Simulation summary

According to PET-OMat-S (machine-learned potential), NiGdSi (P4/nmm, no. 129) has a bulk modulus B0 of 87 GPa.